Q: What does PBEsol ΔSCF on r2SCAN+rVV10 geometries give for a surface Ru atom (bonded to H, 6 Al and 4 Ru; 0.1 Å above the adsorbate-free surface's top heavy atom) beside reacted EtSH (split into C2H5S (on Ru) and H (on Ru)) on bare RuAl(110) (coverage 1.00 per nm²) (remark: its lab check passed, but had no case like this; its calibration, in a metal, may not carry over; other products may be lower)?
A: The ruthenium 3d5/2 electron binding energy below the Fermi level after calibration against a single experimental peak is 278.63 eV.

Task: estimate the PBEsol ΔSCF on r2SCAN+rVV10 geometries result for a surface Ru atom (bonded to 9 Ru, and to F of the adsorbate; 1.2 Å below the adsorbate-free surface's top heavy atom) beside intact adsorbed SiMe3F on O(2×2)/Ru(0001) surface with hcp-site O at 1/4 ML coverage (at a coverage of 0.99/nm²) (remark: its lab check passed, but had no case like this).
Answer: ruthenium 3d5/2 electron binding energy below the Fermi level after calibration against a single experimental peak 279.69 eV and binding energy offset of the ruthenium 3d5/2 photoemission peak from the substrate's own peak -0.30 eV